First-principles data

When VTaGe [I4/mmm, No. 139] is calculated with HSE, the lowest optical phonon at the zone centre (negative if imaginary) is 94.37 cm⁻¹.

We ran HSE06+D3 on HgB2C8N8 [P-3m1, No. 164] (at 1 GPa) (remark: doubtful) and found that its hole mass (harmonic mean over directions) is 3.119 m_e.